Calculated properties

When the F(O) defect in α-Al2O3 (R-3c) (charge 0, spin 1/2, about C2 symmetry, nucleus: Al with 6 O at 1.82 to 1.99 Å, 2.76 Å from the atom with the most spin, mean of 2 alike) is calculated with DD-PBE0 on HSE06 geometries (remark: this charge is never the stable one; the isotropic part lacks core polarization), the isotropic ²⁷Al hyperfine coupling a is 33.6 MHz and the axial ²⁷Al hyperfine coupling b (A∥ = a + 2b) is 1.43 MHz.